Simulation summary

| Compound | Symmetry | System | Method | Remark | Result |
|---|---|---|---|---|---|
| bare GaP(110) | - | etch step *GaCl2 + Cl2(g) → *GaCl2-Cl + Cl (on 1 P), where Cl is shared with Ga (Cl2 splitting its Cl-Cl bond; once the site has reacted with 2 Cl2), 1.25 nm² cell | HSE06-D3(BJ)//r²SCAN+rVV10 | not checked against measurements | product energy minus the sum of the isolated reactant energies -3.09 eV |
| CH3CHC* dissociation to CH2CHC* + H* at the (100) surface of rhodium | - | - | rev-vdW-DF2 | - | length of the breaking C-H bond in the transition state 1.42 Å; magnitude of the imaginary frequency at the transition state in the rigid-slab approximation 678 1/cm; net atomic Bader charges summed over the adsorbate in the transition state -0.33 e; ΔE_ZPE‡ for the forward reaction -0.14 eV |
| c-BN | - | defect pair of a S-for-N substitution and an O-for-N substitution, charge +1, spin 1/2, about Cs symmetry, nucleus: N with 4 B at 1.53 to 1.58 Å, 4.0 Å from the atom with the most spin | HSE06 | this charge is never the stable one | a_iso(¹⁴N) 11.4 MHz; axial part b of the ¹⁴N hyperfine interaction (A∥ = a_iso + 2b) 0.56 MHz; site spin magnetisation (Voronoi-cell integration) 0.013 electrons; spin-up minus spin-down s occupation in the atom's PAW sphere 0.003 electrons; Np↑ − Np↓ in the atom's PAW sphere 0.006 electrons |
| originally adsorbate-free Si(111) in the (2×2) adatom/rest-atom reconstruction, with 1.3 I nm⁻² added by adsorption | - | cell area 1.53 nm² | r²SCAN+rVV10 | a rebuilt layer, which a real surface needn't reach | mean net atomic charge (Bader) of added I with 1 Si neighbours -0.54 e; mean I-Si bond distance for added I coordinated to 1 Si 2.485 Å |
| MoH2Cp2* → MoH2(Cp)* + (Cp)* on Mo(110) precovered with 6.8 O per nm² | - | A = 1.75 nm² | optB88-vdW//rev-vdW-DF2 | the same calculation in rev-vdW-DF2 missed its lab check on clean surfaces' barriers | ETS relative to the gas-phase reactant -3.48 eV |
| CO adsorbed on a bare amorphous HfO2 slab | - | molecular adsorption, coverage 0.84 nm⁻² | ωB97M-V//r²SCAN+rVV10 | not checked against measurements; one small patch, and a learned potential made the glass | ΔE_ads (negative means binding) -0.71 eV |
| amorphous In-Ga-Zn-O (In:Ga:Zn = 1:3:2) | - | O atom (bonded to 1 In and 2 Ga; to 1 In, 2 Ga and 1 Zn without the defect; 2.57 Å from the defect) at an O vacancy (charge 0; the missing O was bonded to 2 Ga and 2 Zn; nearest metals Zn at 1.5 Å, Ga at 1.5 Å, Zn at 2.3 Å, Ga at 2.3 Å and Ga at 3.5 Å) | LAK on r²SCAN geometries | such values missed their lab check; a learned potential made the glass; the sign means little, as η is near 1 | C_Q (e²qQ/h) of ¹⁷O -4.20 MHz |
| a-Ga-Zn-O (cation ratio Ga:Zn = 2:1) | - | O atom (bonded to 3 Ga; 3.51 Å from the defect) at an O vacancy (charge 0; the missing O was bonded to 3 Ga; nearest metals Ga at 1.4 Å, Ga at 1.9 Å, Ga at 2.7 Å, Zn at 3.2 Å and Ga at 3.5 Å) | r²SCAN | not checked against measurements; a learned potential made the glass; with the core hole its sign may differ | O 1s XPS binding energy shift (initial-state approximation) referenced to the mean of all O sites in the defect-free film 0.22 eV; change in the atom's initial-state O 1s binding energy on introducing the defect -0.20 eV |
| an O vacancy near the interface of Al2O3 on As-terminated GaAs(001) | - | 2.2 Å into the amorphous Al2O3 from interface 1, the upper As-terminated (001) face of GaAs against Al2O3, at a site bonded to 4 Al | r²SCAN | one site in one model; a metastable level in HSE06; a nearby site is lower; a lower state of another sort isn't counted; includes a wider rearrangement of the stack; not converged with the cell's size; a lower structure may be missing; the same calculation in HSE06 missed its lab check | thermodynamic charge transition level ε(+2/+1) referenced to the GaAs valence band maximum 0.07 eV |
| monoclinic O2Zr | - | Os-for-Zr substitution, charge +1, spin 3/2, about C1 symmetry, nucleus: Zr with 7 O at 2.04 to 2.25 Å, 3.22 Å from the atom with the most spin | DD-PBE0 on HSE06 geometries | hardly checked against measurements for such a metal; the isotropic part lacks core polarization | ⁹¹Zr anisotropic hyperfine coupling constant b (A∥ = a + 2b) -0.85 MHz |
| Ga2O3 (amorphous) | - | Ga atom (bonded to 4 O; 3.26 Å from the defect) at an O vacancy holding two H (charge +2; as one H on metal and a hydroxyl; the missing O was bonded to 3 Ga; nearest metals Ga at 1.7 Å, Ga at 2.1 Å, Ga at 2.9 Å, Ga at 3.3 Å and Ga at 3.4 Å) | r²SCAN | not checked against measurements; a learned potential made the glass; without the cell's charged background, about 0.2 eV higher per unit of positive charge; with the core hole its sign may differ | Ga 1s XPS binding energy shift (initial-state approximation) referenced to the mean of all Ga sites in the defect-free film -0.01 eV; change in the atom's initial-state Ga 1s binding energy on introducing the defect 0.23 eV |
| splitting of chemisorbed NiHCl into adsorbed NiCl and a hydrogen adatom on Al-terminated Ni2Al3(10-11) | - | - | r²SCAN+rVV10//rev-vdW-DF2 | the same calculation in rev-vdW-DF2 missed its lab check | ETS − EIS, with the adsorbed reactant as initial state 0.53 eV |
| wurtzite ZnO | P63mc | Ag on Zn's site next to a vacancy of O, charge 0, spin 1/2, about Cs symmetry, nucleus: Zn with 3 O at 1.94 to 1.95 Å, 2.77 Å from the atom with the most spin, mean of 2 alike | DD-PBE0 on HSE06 geometries | this charge is never the stable one; the isotropic part lacks core polarization | isotropic hyperfine coupling constant of ⁶⁷Zn 70.3 MHz; axial component (A∥ − A_iso)/2 of the ⁶⁷Zn hyperfine tensor 6.48 MHz |
| OH on α-cristobalite SiO2 (101) with 4.9 OCH3 per square nanometre | - | molecular adsorption, coverage 0.61 nm⁻² | r²SCAN+rVV10 | not checked against measurements; at best metastable, as a reacted form is lower in r2SCAN+rVV10 | ΔE_ads (negative means binding) -0.31 eV |
| zinc-blende GeSi | F-43m | Hf on Ge's site, ordered model, neutral, Hf relaxed off the site | PBEsol (partly with r²SCAN force constants) + T-matrix | not checked against measurements; from a small supercell, whose images affect the defect strongly; the real, disordered material conducts heat much less well | minimum resonant phonon-scattering frequency, sharp or broad, from the phase shifts δ(ω) 1.7 THz |
| interfacial diffusion of F at the Rh(111)/β-Si3N4(0001) coincidence interface | - | periodic interface cell with 25:3 surface cells, 30° between the lattices, Si3N4 strain 2% × 2% | RPBE | the same calculation in r2SCAN missed its lab check; an idealized interface; metastable, as the host can rebuild around the defect | energy penalty for interstitial occupancy by F relative to its most stable state there 0.49 eV |
| TaC | Fm-3m | randomly placed Mo atoms on Ta sites, 12.0 per 100 lattice sites, or 24% of the Ta sites, atoms at rest, averaged over directions | LDA + Kubo-Greenwood on PBEsol geometries | - | ρ_res 67.2 μΩ-cm; ratio of residual resistivity ρ0 to defect content 5.6 μΩ cm per % of sites |
| a-In-Zn-O (cation ratio In:Zn = 2:1) | - | O atom (bonded to 2 In and 2 Zn; 3.81 Å from the defect) at interstitial H (charge +1; as a hydroxyl; nearest metals Zn at 2.4 Å, In at 2.5 Å, In at 2.6 Å, In at 2.7 Å and Zn at 2.8 Å) | HSE06 on r²SCAN geometries | such values missed their lab check; a learned potential made the glass | C_Q (e²qQ/h) of ¹⁷O 2.60 MHz |
| GaN | No. 186 | Cd on Ga's site at the perfect basal screw dislocation, Burgers vector 1/3⟨11-20⟩, line along ⟨11-20⟩, core structure: shuffle set, in the middle of a six-membered ring, one defect per 12.7 Å of line | r²SCAN | this method missed its lab check in Si | defect–dislocation binding energy at EF = EV + 0.16 eV, positive for attraction 1.55 eV; defect–dislocation binding energy at EF = EV + 2.15 eV, positive for attraction 1.14 eV |
| rutile TiO2 | P42/mnm | Co on Ti's site, charge -2, spin 3/2, about D2h symmetry, nucleus: Co with 6 O at 2.05 to 2.08 Å, part of the defect and with the most spin | HSE06 | - | site spin magnetisation (Voronoi-cell integration) 2.721 electrons; spin-up minus spin-down s occupation in the atom's PAW sphere 0.006 electrons; Np↑ − Np↓ in the atom's PAW sphere 0.011 electrons; atomic d spin population ρd (PAW sphere) 2.696 electrons |
| CHOH on Ru(10-15) with 5.9 preadsorbed C2H5 per nm² | - | A = 1.35 nm² | rev-vdW-DF2 | this method missed its lab check on clean surfaces; the layer rearranges into a higher form than its reference, and a lower one may exist; the layer has a lower arrangement that the search missed; the search may have missed a lower arrangement of the layer | formation energy referenced to gas-phase CH4, H2O and H2 1.26 eV; ΔE_ads relative to the clean surface (positive = weaker adsorption) 0.41 eV |
| Ge | Fd-3m | interstitial Na at the 90° Shockley partial, Burgers vector 1/6⟨112⟩, line along ⟨110⟩, glide plane (111), core structure: glide set, with the double-period reconstruction, one defect per 16.1 Å of line | dielectric-dependent r²SCAN hybrid on r²SCAN geometries | the same calculation in r2SCAN missed its lab check in Si; an electronic state is unsure | dislocation binding energy of the defect with charge +1, positive if attractive 1.04 eV |
| F-43m phase of BP with Be-for-B substitution at 3.12% of the B positions (doping level 1.3×10²¹ cm⁻³) | - | periodically repeated neutral dopants, lattice constants fixed at the undoped r2SCAN values, no SOC | r²SCAN | the same calculation in HSE06 missed its lab check | calculated ΔEg on doping (host-like band edges) -0.069 eV |
| reaction SiH4* + Cl* → SiH3* + HCl* on Si-terminated TaSi2(10-12) precovered with 9.2 Cl per nm² | - | A = 1.53 nm² | optB88-vdW//rev-vdW-DF2 | the same calculation in rev-vdW-DF2 missed its lab check on clean surfaces' barriers; the layer has a lower arrangement that the search missed; the barrier may be too high, as the path starts above the reactants' lowest state; the surface itself rearranges; the layer rearranges into a higher form than its reference, and a lower one may exist; may include a further rebuilding of the surface; the layer is metastable; only an estimate, as no saddle converged; it binds differently on the clean surface; the clean surface's value is doubtful | transition-state destabilization relative to the clean surface, both energies referenced to the gas (positive = less stable) 3.80 eV |
| IrSi | No. 62 | Ca diffusing by the vacancy mechanism, substitutional on the Si site, paired with a Si vacancy, b < a < c setting | PBEsol on r²SCAN geometries | not checked against measurements; may not be converged with the cell's size; the host rearranges differently round the pair and the lone vacancy | solute–vacancy binding energy (positive = attractive) 1.58 eV |
| surface step CH2OH* → CH2* + OH* on aluminum/copper-terminated η2-CuAl(001), cell axes b < c < a | - | - | harmonic transition-state theory on r²SCAN+rVV10//rev-vdW-DF2 | the same calculation in rev-vdW-DF2 missed its lab check on barriers | base-10 logarithm of the forward reaction rate constant in s⁻¹ at 200 °C 7.4; base-10 logarithm of the forward reaction rate constant in s⁻¹ at 300 °C 8.6; base-10 logarithm of the forward reaction rate constant in s⁻¹ at 400 °C 9.5; log10 kb (s⁻¹ per site, unit coverages) at 300 °C -1.0 |
| the aqueous cleavage of the Si-O bond of Si(CH3)(OH)2-OSiH3 (a cluster model of a low-k organosilicate) by H3PO4 | - | 6 further explicit waters, etchant at 1 mol/L, associative path | ωB97M-V/SMD//B3LYP-D4 | this method missed its lab check; the change with temperature is unreliable | Δ‡G at 80 °C (greatest increase from the reactants or any preceding local minimum) 80.9 kJ mol⁻¹; lg(k/s⁻¹) per bond from Eyring theory at 80 °C and c(etchant) = 1 mol/L 0.9; Δ‡G at 160 °C (greatest increase from the reactants or any preceding local minimum) 97.5 kJ mol⁻¹; lg(k/s⁻¹) per bond from Eyring theory at 160 °C and c(etchant) = 1 mol/L 1.2 |
| HfO2/SiO2 on Si0.75Ge0.25(001) strained to Si | - | Si atom (bonded to 1 O at 1.65 Å, 1 Br at 2.25 Å, 1 Si at 2.31 Å and 1 Ge at 2.32 Å; bonded to the added Br; 0.8 Å into the Si0.75Ge0.25 from the Si0.75Ge0.25/SiO2 interface at the channel's upper face) at a Si dangling bond (backed by one Ge, one O and one Si) with added Br (charge 0; 0.2 Å into the Si0.75Ge0.25 from the Si0.75Ge0.25/SiO2 interface at the channel's upper face) in a stack | PBEsol ΔSCF on HSE06 geometries | atoms' shifts narrowly missed their lab check; one small model of the interface; the alloy is an ordered stand-in; the frozen core made Si's shifts 12% too large in test molecules | ΔEB(Si 2p) with respect to the mean EB inside the Si0.75Ge0.25 without the defect 1.41 eV; ΔE_init(Si 2p) relative to the mean binding energy inside defect-free Si0.75Ge0.25 0.94 eV; contribution of final-state effects to the silicon 2p XPS peak shift from the mean position inside the Si0.75Ge0.25 without the defect 0.47 eV |
| reaction RhCl3* → RhCl2* + Cl* on Si-terminated MnP-type RhSi(011) (axes b < a < c) precovered with 15.2 H per nm² | - | A = 1.58 nm² | optB88-vdW//rev-vdW-DF2 | the same calculation in rev-vdW-DF2 missed its lab check on clean surfaces' barriers; the saddle has no imaginary mode on a rigid slab | ETS relative to the gas-phase reactant -2.78 eV; transition-state destabilization relative to the clean surface, both energies referenced to the gas (positive = less stable) 1.66 eV |
| gas-phase dissociative electron attachment e⁻ + SbCl3(PMe3) → SbCl2(PMe3)⁻ + Cl | - | - | B2GP-PLYP-D3(BJ)//ωB97X-D3(BJ) | not checked against measurements | thermodynamic threshold (T = 0 K) 1.32 eV |
| Ti(N(CH3)2)2Cl2 adsorbed on Al-terminated γ-TiAl(110) precovered with 19.0 Ti per nm² | - | 1.37 nm² cell | rev-vdW-DF2 | the surface itself rearranges; the layer rearranges into a lower form than its reference; an adsorbed state may be short-lived; it may split as it lands | change in surface work function after adsorption -0.50 eV; maximum harmonic vibrational wavenumber of the adsorbate 2954 1/cm |
| 4H-CSi | - | defect pair of a N-for-C substitution and a Mg-for-Si substitution, 4H polytype, charge state +1, S = 1, at the hexagonal C and quasi-cubic Si sites, approximately Cs symmetry | PBEsol on HSE06 geometries | - | total net spin on carbon atoms 1.76 electrons; total net spin on magnesium atoms 0.08 electrons; total net spin on nitrogen atoms 0.01 electrons; total net spin on silicon atoms 0.15 electrons |